DFT results

| Compound | Space group | Theory | Result |
|---|---|---|---|
| Rb2SiAs2 | Ibam, no. 72 | G₀W₀@HSE06 with spin-orbit coupling | E_inv (G0W0, negative for inverted bands) 3.06 eV; G₀W₀ margin of the topological class 3.06 eV |
| Sb4Te3 | R-3m | G₀W₀@HSE06 with spin-orbit coupling | E_inv (G0W0, negative for inverted bands) -0.99 eV |
| Tl3TaSe4 | I-43m | G₀W₀@HSE06 with spin-orbit coupling | E_inv (G0W0, negative for inverted bands) 2.89 eV; G₀W₀ margin of the topological class 2.89 eV |
| Ag3TeS | P-1, no. 2 | G₀W₀@HSE06 with spin-orbit coupling | E_inv (G0W0, negative for inverted bands) -0.19 eV; G₀W₀ margin of the topological class 0.03 eV |
| K2PdAs2 | Cmcm, no. 63 | G₀W₀@HSE06 with spin-orbit coupling | E_inv (G0W0, negative for inverted bands) 1.59 eV; G₀W₀ margin of the topological class 1.59 eV |
| SrZnSn2 | Cmcm, no. 63 | G₀W₀@HSE06 with spin-orbit coupling | E_inv (G0W0, negative for inverted bands) -1.69 eV; G₀W₀ margin of the topological class 0.45 eV |
| GeAs4Te7 | P-3m1 | G₀W₀@HSE06 with spin-orbit coupling | E_inv (G0W0, negative for inverted bands) 0.41 eV; G₀W₀ margin of the topological class 0.41 eV |
| TlSe-type InTe | - | G₀W₀@HSE06 with spin-orbit coupling | E_inv (G0W0, negative for inverted bands) 1.73 eV; G₀W₀ margin of the topological class 1.73 eV |
| Sb2SiTe4 | R-3m, no. 166 | G₀W₀@HSE06 with spin-orbit coupling | E_inv (G0W0, negative for inverted bands) 0.22 eV; G₀W₀ margin of the topological class 0.22 eV |
| In2BiP | I-42d, no. 122 | G₀W₀@HSE06 with spin-orbit coupling | E_inv (G0W0, negative for inverted bands) -0.57 eV; G₀W₀ margin of the topological class 0.18 eV |
| InAsTe3 | P21/m | G₀W₀@HSE06 with spin-orbit coupling | E_inv (G0W0, negative for inverted bands) 0.59 eV; G₀W₀ margin of the topological class 0.59 eV |
| rhombohedral Sb2Te3 | R-3m | G₀W₀@HSE06 with spin-orbit coupling | E_inv (G0W0, negative for inverted bands) 0.14 eV; G₀W₀ margin of the topological class 0.14 eV |